AlNb6W (space group Cmmm) by GGA-PBEsol -> bulk modulus B 189 GPa
IrSe4Sn (space group C2/m) by rVV10 -> bulk modulus B 46 GPa
ZnHg3TeSe3 (space group Cm) by GGA-PBEsol -> bulk modulus B 51 GPa
MgPtAgIn (space group F-43m) by HSE -> bulk modulus B 111 GPa
Ni2Ti (space group Fd-3m) by HSEsol -> bulk modulus B 219 GPa
B3V (space group R-3m) by HSE -> bulk modulus B 255 GPa
SSe2TeZr2 (space group Pm) by rVV10 -> bulk modulus B 31 GPa
TiPd4 (space group I4/m) by PET-MAD-S 1.6 (machine-learned potential) -> bulk modulus B 160 GPa
Si2TaW (space group Amm2) by GGA-PBEsol -> bulk modulus B 219 GPa
HgMgO3Zn (space group P2/m) by CAM-B3LYP+SOC -> bulk modulus B 136 GPa
As2VZr (space group P63mc) by SevenNet-l3i5 (machine-learned potential) (remark: not the ground state) -> bulk modulus B 108 GPa
MoCu2 (space group I4/mmm) by vdW-DF-C09 -> bulk modulus B 208 GPa
GaAlS3 (space group R3c) by GGA-PBEsol -> bulk modulus B 99 GPa
LiZnPtSn (space group F-43m) by LDA -> bulk modulus B 118 GPa
Al4ScY (space group F-43m) by r²SCAN -> bulk modulus B 89 GPa
MgCo2In (space group Fm-3m) by SevenNet-l3i5 (machine-learned potential) -> bulk modulus B 116 GPa